Relaxed structures from a DFT study of P on Al's site in AlN (P63mc)

They can include metastable forms, forms that only their symmetry keeps from distorting, and reference structures, such as a clean host or a free molecule. Many lattices were held, and may come from another functional. Learned potentials proposed many of the starting structures, and made any amorphous part.

A supercell with the defect (35 Al, 36 N and 1 P atoms), relaxed in r2SCAN:
72
Lattice="-7.7678 -2.6908 -4.9789 7.7678 2.6908 -4.9789 4.6607 -8.0725 4.9789" pbc="T T T"
N -1.554 -0.898 -8.21
N 1.58 -0.88 -8.034
Al -0.024 -1.782 -7.625
N -2.993 -1.73 -5.688
N -0.121 -1.726 -5.683
N -1.552 -4.487 -5.556
N 4.674 -4.461 -5.567
N 1.52 -4.443 -5.563
N 3.064 -1.816 -5.56
N 4.535 0.828 -5.446
Al 6.217 1.792 -5.232
P -1.558 -0.895 -5.05
Al -3.073 -3.565 -4.979
Al -0.029 -3.557 -4.979
Al 3.099 -3.6 -4.969
Al 1.522 -0.886 -4.986
Al 1.523 -6.236 -4.948
Al 4.696 -6.241 -4.948
Al 4.631 -0.936 -4.95
N -4.662 -6.272 -3.074
N -1.563 -6.269 -3.073
N 1.521 -6.263 -3.062
N 4.694 -6.265 -3.062
N 7.803 -6.288 -3.085
N -3.102 -3.558 -3.08
N -0.002 -3.557 -3.08
N 3.107 -3.594 -3.066
N 6.223 -3.597 -3.066
N 1.531 -0.908 -3.086
N 4.659 -0.93 -3.063
N 7.768 -0.932 -3.061
Al 3.107 -7.202 -2.653
Al 4.68 0.909 -2.651
Al -3.112 -7.177 -2.488
Al -0.016 -7.168 -2.475
Al 6.233 -7.168 -2.479
Al -4.654 -4.48 -2.478
Al -1.554 -4.466 -2.486
Al 1.548 -4.481 -2.48
Al 4.664 -4.486 -2.475
Al 7.786 -4.494 -2.487
Al 3.1 -1.796 -2.484
Al 6.215 -1.807 -2.475
Al 9.325 -1.799 -2.482
Al -3.115 -1.799 -2.364
Al 0.018 -1.801 -2.362
N -1.546 -0.897 -2.228
N 3.102 -7.31 -0.71
N -1.521 -9.866 -0.58
N 0.004 -7.176 -0.576
N 6.182 -7.175 -0.583
N -1.553 -4.481 -0.586
N 1.585 -4.53 -0.581
N 4.647 -4.508 -0.575
N 7.762 -4.484 -0.586
N 3.151 -1.771 -0.584
N 10.877 -4.336 -0.463
N 0.136 -1.869 -0.466
Al 0.035 -8.96 -0.005
Al -1.548 -6.27 0.011
Al 1.568 -6.319 0
Al 4.639 -6.309 0
Al 7.722 -6.275 0.035
Al 0.026 -3.634 0.032
Al 3.11 -3.579 0.008
Al 6.207 -3.595 0.009
Al 1.605 -0.893 0.039
N 1.581 -6.295 1.899
N 4.634 -6.293 1.899
N 7.732 -6.264 1.923
Al 6.196 -7.185 2.497
Al 3.108 -7.16 2.62

A supercell with the defect (35 Al, 36 N and 1 P atoms), relaxed in HSE06:
72
Lattice="-7.7678 -2.6908 -4.9789 7.7678 2.6908 -4.9789 4.6607 -8.0725 4.9789" pbc="T T T"
N -1.554 -0.898 -8.211
N 1.58 -0.88 -8.033
Al -0.025 -1.781 -7.624
N -2.985 -1.726 -5.687
N -0.129 -1.722 -5.681
N -1.552 -4.487 -5.555
N 4.674 -4.461 -5.567
N 1.519 -4.442 -5.562
N 3.063 -1.816 -5.56
N 4.535 0.828 -5.446
Al 6.217 1.792 -5.232
P -1.559 -0.895 -5.051
Al -3.072 -3.564 -4.98
Al -0.03 -3.556 -4.98
Al 3.098 -3.6 -4.97
Al 1.521 -0.886 -4.987
Al 1.523 -6.236 -4.949
Al 4.697 -6.241 -4.948
Al 4.63 -0.936 -4.95
N -4.661 -6.272 -3.074
N -1.563 -6.269 -3.073
N 1.522 -6.263 -3.061
N 4.693 -6.266 -3.061
N 7.803 -6.288 -3.086
N -3.102 -3.557 -3.081
N -0.002 -3.557 -3.081
N 3.107 -3.594 -3.066
N 6.223 -3.597 -3.066
N 1.53 -0.908 -3.086
N 4.659 -0.93 -3.062
N 7.768 -0.931 -3.06
Al 3.107 -7.203 -2.653
Al 4.681 0.91 -2.65
Al -3.112 -7.177 -2.489
Al -0.016 -7.168 -2.475
Al 6.233 -7.168 -2.479
Al -4.654 -4.48 -2.478
Al -1.554 -4.466 -2.487
Al 1.548 -4.481 -2.48
Al 4.664 -4.486 -2.475
Al 7.787 -4.494 -2.487
Al 3.1 -1.796 -2.485
Al 6.215 -1.807 -2.475
Al 9.326 -1.799 -2.482
Al -3.114 -1.799 -2.365
Al 0.017 -1.801 -2.363
N -1.546 -0.897 -2.226
N 3.101 -7.319 -0.709
N -1.52 -9.866 -0.58
N 0.004 -7.175 -0.576
N 6.182 -7.174 -0.582
N -1.554 -4.481 -0.586
N 1.585 -4.531 -0.581
N 4.646 -4.508 -0.575
N 7.762 -4.484 -0.586
N 3.152 -1.77 -0.584
N 10.877 -4.335 -0.463
N 0.136 -1.87 -0.466
Al 0.036 -8.959 -0.006
Al -1.548 -6.27 0.01
Al 1.569 -6.32 -0.001
Al 4.638 -6.311 -0.001
Al 7.722 -6.275 0.035
Al 0.026 -3.634 0.032
Al 3.11 -3.579 0.008
Al 6.207 -3.595 0.008
Al 1.605 -0.893 0.039
N 1.582 -6.295 1.898
N 4.634 -6.294 1.898
N 7.732 -6.264 1.924
Al 6.196 -7.186 2.497
Al 3.108 -7.161 2.619

A supercell with the defect (35 Al, 36 N and 1 P atoms), relaxed in PBEsol:
72
Lattice="-7.7678 -2.6908 -4.9789 7.7678 2.6908 -4.9789 4.6607 -8.0725 4.9789" pbc="T T T"
N -1.554 -0.899 -8.213
N 1.581 -0.879 -8.03
Al -0.024 -1.782 -7.624
N -2.988 -1.728 -5.687
N -0.125 -1.723 -5.679
N -1.551 -4.487 -5.554
N 4.675 -4.461 -5.568
N 1.52 -4.443 -5.563
N 3.064 -1.818 -5.559
N 4.537 0.829 -5.443
Al 6.217 1.792 -5.227
Al -3.073 -3.561 -4.982
Al -0.028 -3.553 -4.982
Al 3.099 -3.602 -4.97
P -1.559 -0.895 -5.033
Al 1.521 -0.888 -4.989
Al 1.52 -6.235 -4.948
Al 4.7 -6.241 -4.948
Al 4.631 -0.939 -4.95
N -4.662 -6.272 -3.074
N -1.563 -6.268 -3.073
N 1.52 -6.264 -3.059
N 4.695 -6.265 -3.059
N 7.803 -6.289 -3.088
N -3.103 -3.557 -3.082
N -0.001 -3.557 -3.082
N 3.107 -3.594 -3.066
N 6.223 -3.598 -3.066
N 1.531 -0.909 -3.088
N 4.66 -0.931 -3.061
N 7.767 -0.932 -3.058
Al 3.107 -7.202 -2.654
Al 4.68 0.909 -2.652
Al -3.112 -7.177 -2.491
Al -0.017 -7.168 -2.473
Al 6.235 -7.166 -2.478
Al -4.653 -4.481 -2.478
Al -1.554 -4.466 -2.489
Al 1.548 -4.481 -2.481
Al 4.664 -4.485 -2.475
Al 7.787 -4.494 -2.49
Al 3.099 -1.796 -2.486
Al 6.215 -1.809 -2.473
Al 9.326 -1.8 -2.483
Al -3.117 -1.801 -2.367
Al 0.021 -1.803 -2.366
N -1.546 -0.897 -2.23
N 3.102 -7.315 -0.709
N -1.521 -9.866 -0.581
N 0.004 -7.175 -0.574
N 6.182 -7.174 -0.582
N -1.554 -4.481 -0.587
N 1.585 -4.53 -0.581
N 4.645 -4.507 -0.574
N 7.762 -4.484 -0.588
N 3.151 -1.769 -0.584
N 10.877 -4.338 -0.46
N 0.134 -1.869 -0.464
Al 0.038 -8.962 -0.008
Al -1.547 -6.27 0.01
Al 1.571 -6.32 -0.003
Al 4.634 -6.31 -0.003
Al 7.72 -6.273 0.036
Al 0.026 -3.636 0.032
Al 3.109 -3.576 0.007
Al 6.206 -3.595 0.008
Al 1.605 -0.892 0.04
N 1.582 -6.294 1.897
N 4.633 -6.293 1.897
N 7.731 -6.263 1.926
Al 6.194 -7.186 2.495
Al 3.107 -7.158 2.617

A supercell with the defect (35 Al, 36 N and 1 P atoms), relaxed in RPBE:
72
Lattice="-7.7678 -2.6908 -4.9789 7.7678 2.6908 -4.9789 4.6607 -8.0725 4.9789" pbc="T T T"
N -1.554 -0.899 -8.213
N 1.581 -0.879 -8.029
Al -0.024 -1.782 -7.624
N -2.993 -1.731 -5.686
N -0.12 -1.726 -5.679
N -1.551 -4.487 -5.553
N 4.675 -4.461 -5.568
N 1.52 -4.443 -5.563
N 3.064 -1.818 -5.559
N 4.536 0.828 -5.443
Al 6.217 1.792 -5.229
Al -3.073 -3.562 -4.981
Al -0.028 -3.553 -4.981
Al 3.1 -3.602 -4.97
P -1.559 -0.895 -5.03
Al 1.521 -0.888 -4.99
Al 1.52 -6.235 -4.948
Al 4.7 -6.241 -4.948
Al 4.631 -0.939 -4.95
N -4.662 -6.272 -3.074
N -1.564 -6.268 -3.073
N 1.52 -6.264 -3.059
N 4.695 -6.265 -3.059
N 7.804 -6.289 -3.088
N -3.102 -3.557 -3.082
N -0.001 -3.557 -3.082
N 3.107 -3.594 -3.066
N 6.223 -3.598 -3.065
N 1.531 -0.909 -3.089
N 4.66 -0.932 -3.06
N 7.767 -0.933 -3.058
Al 3.107 -7.202 -2.655
Al 4.68 0.909 -2.652
Al -3.112 -7.177 -2.491
Al -0.018 -7.167 -2.473
Al 6.235 -7.166 -2.478
Al -4.652 -4.481 -2.478
Al -1.554 -4.466 -2.489
Al 1.548 -4.48 -2.481
Al 4.664 -4.485 -2.474
Al 7.787 -4.495 -2.49
Al 3.098 -1.796 -2.486
Al 6.215 -1.809 -2.473
Al 9.327 -1.8 -2.483
Al -3.117 -1.801 -2.368
Al 0.021 -1.803 -2.367
N -1.546 -0.897 -2.238
N 3.102 -7.309 -0.709
N -1.521 -9.867 -0.581
N 0.004 -7.175 -0.574
N 6.182 -7.173 -0.581
N -1.554 -4.48 -0.587
N 1.585 -4.53 -0.581
N 4.645 -4.507 -0.574
N 7.762 -4.485 -0.588
N 3.151 -1.77 -0.584
N 10.877 -4.338 -0.46
N 0.134 -1.869 -0.463
Al 0.037 -8.962 -0.008
Al -1.547 -6.269 0.01
Al 1.571 -6.32 -0.002
Al 4.634 -6.309 -0.003
Al 7.72 -6.273 0.036
Al 0.026 -3.636 0.032
Al 3.109 -3.576 0.007
Al 6.206 -3.595 0.008
Al 1.606 -0.892 0.04
N 1.582 -6.295 1.897
N 4.633 -6.293 1.897
N 7.731 -6.263 1.927
Al 6.194 -7.187 2.495
Al 3.107 -7.157 2.616
